We ran r2SCAN+rVV10 on the reaction Cl* + AlMe2* → AlMe2Cl (ligand's removal by a reducing agent's fragment; following AlMe2Cl → AlMe2* + Cl*; the grafted Al is bonded to three Mo of the surface) on bare Mo(110) (1.12 nm² cell) and found that its Al-Cl distance at the transition state (a bond that the reaction forms) is 2.39 Å, its Al-Mo distance at the transition state (a bond that the reaction breaks, shortest of 3) is 2.72 Å, its Al-Mo distance at the transition state (a bond that the reaction breaks, longest of 3) is 4.11 Å, its Cl-Mo distance at the transition state (a bond that the reaction breaks, shortest of 3) is 2.52 Å, its Cl-Mo distance at the transition state (a bond that the reaction breaks, longest of 3) is 3.45 Å and its C-Mo distance at the transition state (a bond that the reaction breaks) is 2.44 Å.